When WMo2VS8 in Pmm2 is calculated with LDA, the density of states within about 0.4 eV of the Fermi level is 0.242 states/eV per atom.
We ran PBEsol on CrPtO2 in C2/m (ε_biax = +2% in the (010) plane) (remark: doubtful: the average over energy may be far from the value at the Fermi level itself, and can even change the other way) and found that its density of states within about 0.4 eV of the Fermi level is 0.217 states/eV per atom.
We ran PBEsol on Co3Pd in Imm2 (NM calculation) and found that its density of states within about 0.4 eV of the Fermi level is 2.558 states/eV per atom and its energy relative to the ferromagnetic start is 308.9 meV per Co atom.
When SnMoS4 in P2_1/m (ε_biax = -1.5% in the (001) plane) is calculated with RPBE, the density of states within about 0.4 eV of the Fermi level is 0.232 states/eV per atom.